Calculated properties

1. YMn3Ni2 (space group Amm2): DFT (r2SCAN) log moment slope with log volume 0.73, hydrostatic bulk modulus 95.5 GPa